With r2SCAN shifted to the HSE06 gap, we obtain for BaCaZr2O6 in P4/mmm an onset of direct absorption at 1 per μm of 5.21 eV, a theoretical onset above band gap of 0.43 eV, an onset of direct absorption at 10 per μm of 5.78 eV, a direct absorption at 589 nm of 0.00 per μm and an efficiency of an ideal solar cell 0.5 μm thick by direct absorption of 0.0 %. With r2SCAN shifted to the HSE06 gap, we obtain for alpha-gadolinium metaborate an onset of direct absorption at 1 per μm of 7.58 eV, a theoretical onset above band gap of 0.31 eV, an onset of direct absorption at 10 per μm of 9.63 eV, a direct absorption at 589 nm of 0.00 per μm and an efficiency of an ideal solar cell 0.5 μm thick by direct absorption of 0.0 %. With r2SCAN shifted to the HSE06 gap, we obtain for BaF8Sr2 in Cm, no. 8 an onset of direct absorption at 1 per μm of 3.11 eV, a theoretical onset above band gap of 0.04 eV, an onset of direct absorption at 10 per μm of 3.42 eV, a direct absorption at 589 nm of 0.00 per μm and an efficiency of an ideal solar cell 0.5 μm thick by direct absorption of 3.3 %. With r2SCAN shifted to the HSE06 gap, we obtain for Na2O6TiU in R3, no. 146 an onset of direct absorption at 1 per μm of 4.09 eV, a theoretical onset above band gap of 0.05 eV, an onset of direct absorption at 10 per μm of 4.68 eV, a direct absorption at 589 nm of 0.00 per μm and an efficiency of an ideal solar cell 0.5 μm thick by direct absorption of 0.0 %. Calculations on BaCa4Se5 in C2/m, no. 12 with r2SCAN+rVV10 shifted to the HSE06 gap yield an onset of direct absorption at 1 per μm of 3.52 eV, a theoretical onset above band gap of 0.67 eV, an onset of direct absorption at 10 per μm of 3.75 eV, a direct absorption at 589 nm of 0.00 per μm and an efficiency of an ideal solar cell 0.5 μm thick by direct absorption of 1.0 %. Calculations on BaCaSiS4 in P21/m with r2SCAN+rVV10 shifted to the HSE06 gap yield an onset of direct absorption at 1 per μm of 4.33 eV, a theoretical onset above band gap of 0.72 eV, an onset of direct absorption at 10 per μm of 4.82 eV, a direct absorption at 589 nm of 0.00 per μm and an efficiency of an ideal solar cell 0.5 μm thick by direct absorption of 0.0 %. With r2SCAN+rVV10 shifted to the HSE06 gap, we obtain for Ac2K3S6Sc in C2/m, no. 12 an onset of direct absorption at 1 per μm of 3.66 eV, a theoretical onset above band gap of 0.23 eV, an onset of direct absorption at 10 per μm of 3.84 eV, a direct absorption at 589 nm of 0.00 per μm and an efficiency of an ideal solar cell 0.5 μm thick by direct absorption of 0.7 %. Calculations on Cl8Co3Tl2 in C2/m, no. 12 with r2SCAN+U+rVV10 shifted to the HSE06 gap yield an onset of direct absorption at 1 per μm of 3.83 eV, a theoretical onset above band gap of 0.10 eV, an onset of direct absorption at 10 per μm of 4.80 eV, a direct absorption at 589 nm of 0.00 per μm and an efficiency of an ideal solar cell 0.5 μm thick by direct absorption of 0.3 %. Calculations on C10H16O2 in Cc, no. 9 with r2SCAN+rVV10 shifted to the HSE06 gap yield an onset of direct absorption at 1 per μm of 5.44 eV, a theoretical onset above band gap of 0.15 eV, an onset of direct absorption at 10 per μm of 7.11 eV, a direct absorption at 589 nm of 0.00 per μm and an efficiency of an ideal solar cell 0.5 μm thick by direct absorption of 0.0 %. Calculations on Bi2CdO4 in I41/amd, no. 141 with r2SCAN shifted to the HSE06 gap yield an onset of direct absorption at 1 per μm of 4.19 eV, a theoretical onset above band gap of 0.12 eV, an onset of direct absorption at 10 per μm of 4.48 eV, a direct absorption at 589 nm of 0.00 per μm and an efficiency of an ideal solar cell 0.5 μm thick by direct absorption of 0.0 %. Calculations on ScSe6Y3 in R-3, no. 148 with r2SCAN+rVV10 shifted to the HSE06 gap yield an onset of direct absorption at 1 per μm of 3.01 eV, a theoretical onset above band gap of 0.08 eV, an onset of direct absorption at 10 per μm of 3.28 eV, a direct absorption at 589 nm of 0.00 per μm and an efficiency of an ideal solar cell 0.5 μm thick by direct absorption of 4.2 %. Calculations on I2N2Sn in C2/m, no. 12 with r2SCAN+rVV10 shifted to the HSE06 gap yield an onset of direct absorption at 1 per μm of 2.99 eV, a theoretical onset above band gap of 0.29 eV, an onset of direct absorption at 10 per μm of 3.25 eV, a direct absorption at 589 nm of 0.00 per μm and an efficiency of an ideal solar cell 0.5 μm thick by direct absorption of 4.0 %. Calculations on C7H7N13O7 in P-1, no. 2 with r2SCAN+rVV10 shifted to the HSE06 gap yield an onset of direct absorption at 1 per μm of 3.34 eV, a theoretical onset above band gap of 0.02 eV, an onset of direct absorption at 10 per μm of 3.41 eV, a direct absorption at 589 nm of 0.00 per μm and an efficiency of an ideal solar cell 0.5 μm thick by direct absorption of 2.0 %. With r2SCAN+rVV10 shifted to the HSE06 gap, we obtain for CsCdCmSe3 in Cmcm, no. 63 an onset of direct absorption at 1 per μm of 3.09 eV, a theoretical onset above band gap of 0.08 eV, an onset of direct absorption at 10 per μm of 3.38 eV, a direct absorption at 589 nm of 0.00 per μm and an efficiency of an ideal solar cell 0.5 μm thick by direct absorption of 3.7 %. Calculations on NdOF in Pnma with r2SCAN shifted to the HSE06 gap (remark: 4f levels left out) yield an onset of direct absorption at 1 per μm of 6.79 eV, a theoretical onset above band gap of 0.28 eV, an onset of direct absorption at 10 per μm of 7.05 eV, a direct absorption at 589 nm of 0.00 per μm and an efficiency of an ideal solar cell 0.5 μm thick by direct absorption of 0.0 %. Calculations on H8LuN4Rb in C2/c, no. 15 with r2SCAN shifted to the HSE06 gap yield an onset of direct absorption at 1 per μm of 4.07 eV, a theoretical onset above band gap of 0.09 eV, an onset of direct absorption at 10 per μm of 5.63 eV, a direct absorption at 589 nm of 0.00 per μm and an efficiency of an ideal solar cell 0.5 μm thick by direct absorption of 0.0 %. Calculations on B5NaO9Sr in P21/c, no. 14 with r2SCAN shifted to the HSE06 gap yield an onset of direct absorption at 1 per μm of 7.49 eV, a theoretical onset above band gap of 0.42 eV, an onset of direct absorption at 10 per μm of 8.55 eV, a direct absorption at 589 nm of 0.00 per μm and an efficiency of an ideal solar cell 0.5 μm thick by direct absorption of 0.0 %. With r2SCAN shifted to the HSE06 gap, we obtain for Dy3NOS2 in C2/m, no. 12 (remark: 4f levels left out) an onset of direct absorption at 1 per μm of 3.68 eV, a theoretical onset above band gap of 0.49 eV, an onset of direct absorption at 10 per μm of 4.01 eV, a direct absorption at 589 nm of 0.00 per μm and an efficiency of an ideal solar cell 0.5 μm thick by direct absorption of 0.8 %. Calculations on Bi7LaO24Ti6 in P1, no. 1 with r2SCAN shifted to the HSE06 gap with spin–orbit coupling yield an onset of direct absorption at 1 per μm of 4.13 eV, a theoretical onset above band gap of 0.45 eV, an onset of direct absorption at 10 per μm of 4.42 eV, a direct absorption at 589 nm of 0.00 per μm and an efficiency of an ideal solar cell 0.5 μm thick by direct absorption of 0.0 %. With r2SCAN shifted to the HSE06 gap, we obtain for B3Ba3GdO9 in R-3, no. 148 an onset of direct absorption at 1 per μm of 6.55 eV, a theoretical onset above band gap of 0.24 eV, an onset of direct absorption at 10 per μm of 7.69 eV, a direct absorption at 589 nm of 0.00 per μm and an efficiency of an ideal solar cell 0.5 μm thick by direct absorption of 0.0 %. With r2SCAN+rVV10 shifted to the HSE06 gap, we obtain for RbLuSe2 in P63/mmc an onset of direct absorption at 1 per μm of 3.68 eV, a theoretical onset above band gap of 0.86 eV, an onset of direct absorption at 10 per μm of 3.75 eV, a direct absorption at 589 nm of 0.00 per μm and an efficiency of an ideal solar cell 0.5 μm thick by direct absorption of 0.5 %. With r2SCAN shifted to the HSE06 gap, we obtain for CsN3O4S2 in P21/c, no. 14 an onset of direct absorption at 1 per μm of 4.03 eV, a theoretical onset above band gap of 0.06 eV, an onset of direct absorption at 10 per μm of 4.03 eV, a direct absorption at 589 nm of 0.00 per μm and an efficiency of an ideal solar cell 0.5 μm thick by direct absorption of 0.0 %. With r2SCAN shifted to the HSE06 gap, we obtain for CsAsF6 in R-3 an onset of direct absorption at 1 per μm of 8.87 eV, a theoretical onset above band gap of 0.51 eV, an onset of direct absorption at 10 per μm of 9.15 eV, a direct absorption at 589 nm of 0.00 per μm and an efficiency of an ideal solar cell 0.5 μm thick by direct absorption of 0.0 %. Calculations on C15H13Cl4N3Zn in Imm2, no. 44 with r2SCAN+rVV10 shifted to the HSE06 gap yield an onset of direct absorption at 1 per μm of 3.68 eV, a theoretical onset above band gap of 0.38 eV, an onset of direct absorption at 10 per μm of 4.02 eV, a direct absorption at 589 nm of 0.00 per μm and an efficiency of an ideal solar cell 0.5 μm thick by direct absorption of 0.8 %.